With DFT (r2SCAN), we obtain for YSi2N3 (Amm2) a magnetic moment per atom of 0.00 μB per atom.
With PBEsol+DMFT at 600 K with a fixed double counting, paramagnetic, we obtain for ZrTi3Cr2Mn3Fe3 (P3m1) (double counting: fixed, bands: pbesol, kelvin: 600) a DMFT spectral gap in the paramagnetic state of 0.0 eV, a ratio of the DMFT effective mass to the band mass of 1.70, a DMFT Sommerfeld coefficient per mole of formula units of 70.9 mJ/(mol K²), a maximum persistent local magnetic moment along one axis in the paramagnetic state (DMFT) of 0.81 Bohr magnetons and a maximum DMFT instantaneous local moment √⟨m_z²⟩ of 2.15 Bohr magnetons.